First-principles data

orthorhombic strontium neodymium manganese oxide (Sr3NdMn2O8) (space group Amm2, no. 38)
functional: r²SCAN
heat of formation: -2.90 eV per atom